Simulation summary

| Compound | Symmetry | Case | Method | Remark | Result |
|---|---|---|---|---|---|
| trigonal MgBeZn2Te4 | P3m1, trigonal | Al_Zn (site 1 of 2), 1 out of 8 | r2SCAN meta-GGA | - | lattice constant a 4.307 Å; lattice parameter c 14.22 Å; ⟨d_NN⟩ (dopant site, 4-fold coordination) 2.664 Å; change in average atomic volume 0.711 % |
| cubic calcium hexafluorotitanate | Fm-3m, cubic | - | BEEF-vdW | - | calculated E_g 4.76 eV |
| Hf3Zr3TiN8 | R-3m | neutral N vacancy (6-fold site), 60-atom cell | r2SCAN+SOC | doubtful | density of states within about 0.4 eV of the Fermi energy 0.221 states/eV per atom |
| BaSr4Ta4O15 | P3m1 | - | DFT (PBEsol) | - | cell volume per atom 13.5 Å^3/atom |
| tetragonal Au4Cu4Sn | I4/m, tetragonal | - | DFT (PBEsol) | - | lattice constant a 7.986 Å; lattice parameter c 4.342 Å; crystal density 13.92 g/cm3; average nearest-neighbour interatomic distance 2.520 Å; shortest interatomic contact 2.354 Å |
| MnFe3 | P4/mmm | - | MACE-MPA-0 (machine-learned potential) | - | cell volume per atom 11.5 Å^3/atom |
| Au3In2Bi2 | C2/m | (110) surface, 12.2 Å film | HSE06 hybrid DFT | doubtful: it includes the strain energy of another functional's geometry | γ_surf 0.35 J/m² |
| CdGeO3 | C2/c | (001) surface, 7.9 Å film | N12-SX | doubtful: it includes the strain energy of another functional's geometry | γ_surf 1.07 J/m² |
| triclinic InGa3Al3Sb7 | P1, triclinic | neutral V_Al (site 3 of 3), supercell size: 28 atoms, reference: pure elements | r2SCAN+D3(BJ)-ATM | doubtful | E_form 2.67 eV |
| monoclinic CaPb3Ge2O8 | C2, monoclinic | - | HSE06 hybrid DFT | - | maximum zone-centre vibrational frequency of the computational cell 781.9 cm⁻¹ |
| cubic TiAu2Al | Fm-3m, cubic | Cu_Au, 1 out of 16 | HISS | - | density of states within about 0.4 eV of the Fermi energy 0.315 states/eV per atom |
| tetragonal ScZrTiAl | P4/nmm, tetragonal | (100) slab, 10.4-Å-thick slab | r2SCAN meta-GGA | - | average nearest-neighbour interatomic distance 2.863 Å; film thickness measured between the outermost atomic centers 8.818 Å; shortest interatomic contact 2.686 Å |